DFT results

Calculations on GaIn4P2As3 [Imm2] (+3% biaxial strain in the (001) plane) with r2SCAN yield a volume of 26.9 Å3/atom.
Calculations on Mo3 Ni1 [Pm-3n, no. 223] (lattice fixed to that of Ta3Ni) with HSE06 yield a calculated band gap of 0.00 eV.
Calculations on Hf1 Ta2 W3 [Amm2, no. 38] with PET-MAD-S 1.6 (machine-learned potential) yield a polycrystalline shear modulus in the Voigt-Reuss-Hill approximation of 72.76 GPa, a VRH Young's modulus of 191.7 GPa, a polycrystalline Poisson's ratio ν (Hill average) of 0.317, a vL (polycrystal) of 3.949 km s⁻¹, a speed of sound (shear waves, polycrystal) of 2.043 km s⁻¹ and a Debye temperature ΘD from the average sound velocity of 263.1 K.
With r2SCAN, we obtain for Ga1 Sc3 Zn2 [P-3m1, no. 164] ((0001) biaxial strain, ε = +1.6%) a mean density of states in a window of roughly ±0.2 eV centred on EF of 0.690 states/eV per atom, a strain-induced change in total energy of 5.973 meV atom⁻¹ and an average in-plane stress (tensile positive) of 3.175 GPa.